Computed values

Crystal  Symmetry  Case  Theory  Result
RhCo2Cu2Al  Imm2  -  PBEsol  atomic volume 12 Å³/atom
AgBC4N4  P-43m  pressurized to 1.5 GPa  HSE06+BSE  binding energy E_bind of the lowest momentum-direct exciton 1.817 eV; E_X (lowest bright state) 4.352 eV; refractive index at 589 nm including excitonic effects 1.701